Simulation summary

crystal, case, functional, remark, G(reactant complex) − G(separated reactants) at 25 °C [kJ mol⁻¹], G(TS1) − G(separated reactants) for Al–Cl bond formation with H transfer at 25 °C [kJ mol⁻¹], "G_rel of the intermediate after coordination of a new non-water ligand to the metal and before bond cleavage (25 °C, reference: separated reactants) [kJ mol⁻¹]", "ΔG of TS2 vs. separated reactants (Al–N cleavage, 25 °C) [kJ mol⁻¹]", "product-complex free energy at 25 °C, referenced to the free reactants [kJ mol⁻¹]"
the aqueous cleavage of the Al-N bond of Al(OH)2(H2O)-NH2 (a cluster model of AlN) by HCl, "3 further explicit waters, etchant at 1 mol/L, its parts already together, a path on which the metal first binds the new group", ωB97M-V/SMD//B3LYP-D4, this method missed its lab check; includes the metal's uptake of water; the metal may hold too few waters, -23.3, 1.5, -13.6, 20.2, -31.2